thermal ALD of Ir on Ir(100) from Ir(acac)(CO)2, then H2, doses: 10 Pa for 2 s then 100 Pa for 10 s, with 5 s purges, acac: acetylacetonate by a mean-field microkinetic model on RPBE//rev-vdW-DF2 (worse than guessing on published processes) (remark: this model missed its lab check; the model has no sink for the precursor's carbon, so any that stays limits growth; no growth of Ir; that may be false, as this functional puts deposition too far uphill) → net Ir loading per cycle at T = 100 °C 0.00 atoms/nm², net Ir loading per cycle at T = 200 °C 0.048 atoms/nm²